Calculations on Bi on Si's site next to interstitial F in diamond cubic Si (Fd-3m) (net spin 0 μB at charge +2 and 1 μB at charge +1) with DFT-HSE06 (remark: one charge is never the lowest (negative U); the pair isn't bound at some charges; such barriers missed their lab check, and real ones can be far lower) yield a classical h⁺ capture barrier (CCD curve crossing, q_initial = +1) of 0.25 eV.

With harmonic transition-state theory on RPBE//rev-vdW-DF2, we obtain for the reaction Rh(EtCp)(cod)* → Rh(cyclo[CH2CH2CHCHCH2CHCHCH])(EtCp)* + H* on Rh(211) (cod: 1,5-cyclooctadiene) a log10 of the reactive sticking probability at 300 °C of -11.3.

Calculations on the overall reaction W(CO)₆(g) + (18/5) CH₃CH(CH₃)OH(g) → W(s) + (24/5) CH₃C(CH₃)O(g) + (12/5) CO₂(g) with r2SCAN+rVV10//rev-vdW-DF2 (remark: this method missed its lab check, putting depositions too far uphill) yield an electronic energy change of the reaction, ΔE of -0.79 eV, a Gibbs reaction energy at 200 °C, all gases at 1 bar each of -2.89 eV, a Gibbs reaction energy at 300 °C, all gases at 1 bar each of -3.28 eV and a Gibbs reaction energy at 400 °C, all gases at 1 bar each of -3.67 eV.

Calculations on the reaction Pb* + 2 F* + 2 pyridine(g) → Pb vacancy + PbF2(py)2(g) (py = pyridine) at a top Pb atom (originally bonded to 7 F) on (111) crystal plane of beta-phase PbF₂, as a surface (in-plane supercell area: 1.35 nm2) with r2SCAN+rVV10 (remark: not checked against measurements; the vacancy's form may be peculiar to r2SCAN+rVV10) yield an overall ΔE per removed atom of 1.22 eV.

With r2SCAN on HSE06 geometries, we obtain for a C–N defect pair (C(N)–N(O)) in sinoite (Si₂N₂O) (charge -1, spin 1/2, about C1 symmetry, nucleus: N with 3 Si at 1.72 to 1.73 Å, 2.87 Å from the atom with the most spin) a CQ(¹⁴N) of -2.13 MHz and a spin density integrated over the atom's Voronoi cell of 0.022 electrons.

Calculations on the etch step CH3F(g) → CH3 (on 2 Ag) + F (on 3 Ag) (CH3F breaking its C-F bond) on (111)-oriented silver with a clean surface (in-plane supercell area: 1.15 nm2) with rev-vdW-DF2//r2SCAN+rVV10 (remark: not checked against measurements) yield an adsorption energy E_ads prior to reaction, with negative values for exothermic adsorption of -0.16 eV and a ΔE from the separated reactants to the product of 0.36 eV.

With r2SCAN+rVV10, we obtain for a 4-atom Zn nanocluster on Mo(110) with O occupying threefold hollows in a (2×1) superstructure at 50% of a monolayer (most stable flat-lying geometry) (remark: the flat form isn't level) a shortest Zn-Zn distance in the cluster of 2.51 angstrom, a shortest adsorbate–O(surface) distance of 2.25 angstrom, a total Bader charge of the cluster of 0.69 e, a Hirshfeld net spin population N↑ − N↓ of the cluster of 0.0 μB and a metal–support adhesion energy of the whole cluster, with the free cluster held in its adsorbed shape (positive if bound) of 4.57 eV.

Calculations on one Cs atom on free-standing monolayer 1T-HfS2 with two S vacancies, one in each face and as close as they can be with r2SCAN+rVV10 (remark: this method missed its lab check) yield a binding strength at the deepest site, measured from the isolated atom (positive if bound) of 2.88 eV, a relative energy of the permeation transition state (reference: isolated atom) of 0.96 eV, an adsorption energy at the most stable site relative to bulk Cs, negative if more stable than the bulk of -2.10 eV, an E_f of the penetration transition state (μ_Cs = bulk Cs) of 1.73 eV, an energy at the most stable site relative to an adatom on the pristine sheet of 0.12 eV and an energy at the top of the pass-through path measured from the adatom state on the pristine monolayer of 3.96 eV.

Calculations on the reactant complex of the gas-phase abstraction IrH(PF3)4 + H → Ir(PF3)4 + H2 (doublet) with r2SCAN-D4//ωB97X-D3(BJ) (remark: not checked against measurements; strong spin-orbit coupling is left out) yield an enthalpy relative to the separated reactants at 298 K of -0.4 kJ mol⁻¹.

With DFT-HSE06, we obtain for Pca21-phase HfO₂ doped with 6.25% Al and 6.25% Gd (cation-site basis) and containing 3.12% compensating O vacancies (O-site basis) (zero stress, one Hf₂₈Al₂Gd₂O₆₂ special quasirandom structure (SQS)) (remark: not checked against measurements; the polar phase is strongly distorted; 4f levels left out) a calculated energy band gap (counting any defect levels) of 5.80 eV.

With ωB97M-V/SMD//B3LYP-D4, we obtain for the intermediate in the aqueous cleavage of the Si-O bond of Si(OH)2-O in the ring Si(OH)2O(SiH2O)3 (a cluster model of SiO2) by water (helped by NH3) (3 further explicit waters, etchant at 1 mol/L, associative path; at this point: adduct) a WBI(Si–O_leaving) of 0.54, an IAO charge on the central Si atom of 1.86 e and an intrinsic atomic orbital (IAO) charge of the departing oxygen of -1.02 e.

Calculations on vanadium (V, which isn't a vacancy) on In's site in zinc-blende InP (F-43m) (in its lowest form at each charge) with DD-r2SCAN yield a relaxation volume of the defect with charge 0 of -9.8 Å3, a slope of the defect formation energy versus biaxial strain in the (001) plane (tensile positive) for charge state 0 of 39 meV/% and a ∂E_form/∂ε for [110] uniaxial loading with free lateral relaxation, tensile strain positive, charge 0 of 19 meV/%.

With r2SCAN + a Boltzmann size-effect model, we obtain for LiIr₃ (Imm2) ((100) single crystal, transport along [001], fully diffuse surface scattering (p = 0)) (remark: not checked against measurements; its bulk resistivity comes from a calculation that missed its lab check) a resistivity at 295 K for a film thickness of 5 nm of 26.9 μΩ-cm, a resistivity at 295 K for a film thickness of 10 nm of 21.8 μΩ-cm and a resistivity at 295 K for a film thickness of 20 nm of 19.4 μΩ-cm.

Calculations on an ordered monolayer of the carboxylic acid C7H6O2 (R-COOH → RCOO* + ½ H2, R = phenyl) on clean Ti(0001) single-crystal surface (molecules packed at 3.85 per nm², 2 to a cell) with rev-vdW-DF2 (remark: this kind of calculation missed its lab check; r2SCAN+rVV10's magnetism here may be an artefact; such changes were mostly too negative; a carboxylate has bent over, and binds through its carbon too; without spin, though the layer may be magnetic) yield a work-function modification Δϕ due to the coating of -1.39 eV.

With DFT-r2SCAN, we obtain for Mg at the Σ9 (221)[1-10] symmetric tilt grain boundary in fcc Ir (one solute atom per 0.89 nm²) (remark: only its sign was checked against measurements) a change in Griffith work of interfacial separation per solute atom (Rice-Wang, negative if embrittling), solute at the energetically preferred site on either fracture surface of -1.02 eV and a change in work of separation per area, solute in the most favourable surface site on either side of the fracture of -0.18 J/m².

With transition-state theory with Eckart tunneling on CCSD(T)//ωB97X-D3(BJ), we obtain for the gas-phase protolysis WCl6 + PH3 → W(PH2)Cl5 + HCl (remark: the same calculation in ωB97M-V missed its lab check on rates; its basis overbinds saddles with such heavy atoms, so the barrier is probably too low) a common logarithm of the high-pressure limiting rate coefficient in cm³ molecule⁻¹ s⁻¹ at 100 °C of -30.2, a common logarithm of the high-pressure limiting rate coefficient in cm³ molecule⁻¹ s⁻¹ at 200 °C of -26.6, a common logarithm of the high-pressure limiting rate coefficient in cm³ molecule⁻¹ s⁻¹ at 300 °C of -24.1 and a common logarithm of the high-pressure limiting rate coefficient in cm³ molecule⁻¹ s⁻¹ at 400 °C of -22.3.